We ran RPBE//rev-vdW-DF2 on (CH3)2NNH2 adsorbed on Ru(0001) precovered with 1.3 dmbd per nm² (1.59 nm² cell, dmbd: 2,3-dimethylbutadiene) (remark: the same calculation in rev-vdW-DF2 missed its lab check on clean surfaces; the clean surface's cell may differ in width) and found that its change in adsorption energy from the clean surface (positive if weaker) is 0.36 eV. We ran rev-vdW-DF2 on adsorbed MoO₂ on Mo(110) with preadsorbed O at 10.7 atoms/nm² (A = 1.12 nm²) (remark: this method missed its lab check on clean surfaces; the layer rearranges into a higher form than its reference, and a lower one may exist; an adsorbed state may be short-lived; the layer has a lower arrangement that the search missed) and found that its change in adsorption energy from the clean surface (positive if weaker) is 2.13 eV.